Formula & Case & Method & Remark & d$_{min}$(Ti-N) at the Ti solute [angstrom] & d$_{min}$(Ti-Cu) at the Ti solute [angstrom] & Atoms-in-molecules (AIM) charge of the Ti solute atom [e] & on-site moment of the Ti solute by Hirshfeld population analysis [μ_B] & V$_{Voronoi}$ of the Ti solute [Å³] \\
\hline
Ti-for-Al substitution at the coincidence-site-lattice interface of θ-CuAl$_2$(001) (Al-terminated) and TiN(001) & minimum-energy site, areal solute density 1/0.72 nm⁻², commensurate 1:4 surface cells, θ = 0°, ε(TiN) = 0.3%, 0.3% & r2SCAN meta-GGA & an idealized interface, with no sites tried inside the TiN & 2.02 & 2.54 & 1.16 & 0.00 & 15.5 \\